DFT results

SOGGA predicts that a (110)-oriented film of RbK₄F₅ (parent-cubic {321} orientation, with a thickness of about 11 Å) has an electron affinity of 0.99 eV. mBEEF gives the NiAs-type niobium monosulfide(101̄0) surface (No. 194) (thickness t = 14.1 Å) a theoretical band-gap energy of 0.00 eV. r²SCAN gives the Mg₅VRh₆(010) surface (No. 65) (thickness t = 19.4 Å) a γ_surf of 1.53 J/m². r²SCAN gives a Cu(Ag) center in PtAg₃ (No. 221) (1 out of 24) a density of states N(E) averaged over approximately EF ± 0.4 eV of 0.297 states/eV per atom. r²SCAN predicts that the (10-10) surface of NbCr2 (P63/mmc) (4.2 Å film) has a mean NN distance of 2.339 Å, a film thickness (nucleus to nucleus) of 2.413 Å and a closest atom–atom distance of 2.202 Å. BEEF-vdW predicts that a Si(Ni)⁰ center in ScNi₂Si (No. 194) (simulation box of 32 atoms) has a density of states N(E) averaged over approximately EF ± 0.4 eV of 0.508 states/eV per atom. GGA-PBEsol gives the (100) surface of Sr3AsSb (Pmmn) (9.5 Å film) a theoretical Eg^dir of 0.440 eV. HSE06 predicts that CaF2-type uranium dinitride has a theoretical band-gap energy of 1.46 eV.